Simulation summary

| formula | system | functional | remark | number of free electrons per dopant atom | calculated undoped band-gap energy E<sub>g0</sub> [eV] |
|---|---|---|---|---|---|
| CdTe (F-43m) with Cl on 6.25% of the Te sites (9.0×10²⁰ cm⁻³) | periodic array of neutral dopants, at the undoped r2SCAN+rVV10 lattice, no spin-orbit coupling | HSE06 on r2SCAN geometries | not checked against measurements | 1 | 1.541 |